Computed values

Q: What does rVV10+SOC give for PtS₈SnV₂ (space group P2/m)?
A: The theoretical bandgap energy is 0.00 eV.